regular Si-Si bond with added H near the interface of SiO$_{2}$ on relaxed Si$_{0.5}$Ge$_{0.5}$(001), 0.7 Å from interface 2 on the Si$_{0.5}$Ge$_{0.5}$ side / HISS (remark: one site in one model; a metastable level in HSE06; the passivant doesn't stay bonded at the defect; the same calculation in HSE06 missed its lab check) / E(0/-1) − E$_{V}$, with E$_{V}$ of Si$_{0.5}$Ge$_{0.5}$ 0.86 eV
a Si vacancy with added 3 H near the interface of pseudomorphic Si0.5Ge0.5 on Si(001), 3.4 Å into the Si from interface 1 / HISS (remark: one site in one model; one charge is only metastable; the same calculation in HSE06 missed its lab check) / E(+1/0) − E$_{V}$, with E$_{V}$ of Si$_{0.5}$Ge$_{0.5}$ -0.25 eV